{"formula": "Nb6MoRu(01-12) surface", "sg": "R-3m, rhombohedral", "xc": "r2SCAN+rVV10", "surface energy σ [J m⁻²]": 3.06}
{"formula": "CuMg2InSe4(010) surface", "sg": "Cm, monoclinic", "xc": "r2SCAN meta-GGA", "surface energy σ [J m⁻²]": 0.45}
{"formula": "LaMg2Ga4", "sg": "Immm", "case": "(112) surface", "xc": "r2SCAN meta-GGA", "surface energy σ [J m⁻²]": 0.89}
{"formula": "As2S5(110) surface", "sg": "Fdd2, orthorhombic", "xc": "r2SCAN meta-GGA", "remark": "perhaps lowered by a distortion", "surface energy σ [J m⁻²]": 0.22}
{"formula": "AcIr2In2(101) surface", "sg": "I4/mmm, tetragonal", "xc": "r2SCAN+rVV10", "surface energy σ [J m⁻²]": 1.40}
{"formula": "Ta2Be3Zn(11-23) surface", "sg": "R-3m, rhombohedral", "xc": "r2SCAN+rVV10", "surface energy σ [J m⁻²]": 2.89}
{"formula": "Mg6Pt(110) surface", "sg": "Cmcm, orthorhombic", "xc": "r2SCAN meta-GGA", "surface energy σ [J m⁻²]": 0.85}
{"formula": "Co2Ge(100) surface", "sg": "Pnma, orthorhombic", "xc": "r2SCAN meta-GGA", "surface energy σ [J m⁻²]": 1.44}
{"formula": "CsCl-type ScCu(211) surface", "xc": "r2SCAN+rVV10", "surface energy σ [J m⁻²]": 1.71}
{"formula": "InPF6(21-31) surface", "sg": "R-3, rhombohedral", "xc": "r2SCAN+rVV10", "surface energy σ [J m⁻²]": 0.22}
{"formula": "Au2O3(100) surface", "sg": "Fdd2, orthorhombic", "xc": "r2SCAN meta-GGA", "surface energy σ [J m⁻²]": 1.50}
{"formula": "Sr5V3O12F", "sg": "P63/m", "case": "(0001) surface", "xc": "r2SCAN meta-GGA", "remark": "may be polar", "surface energy σ [J m⁻²]": 1.30}
{"formula": "RhPdB(101) surface", "sg": "Fdd2, orthorhombic", "xc": "r2SCAN meta-GGA", "surface energy σ [J m⁻²]": 1.89}
{"formula": "Sc2InO(20-21) surface", "sg": "P6_3/mmc, hexagonal", "xc": "r2SCAN meta-GGA", "surface energy σ [J m⁻²]": 1.19}
{"formula": "AgMgInSe3(001) surface", "sg": "Cm, monoclinic", "xc": "r2SCAN+rVV10", "surface energy σ [J m⁻²]": 0.55}
{"formula": "ZrFe3(11-20) surface", "sg": "R-3m, rhombohedral", "xc": "r2SCAN meta-GGA", "surface energy σ [J m⁻²]": 2.42}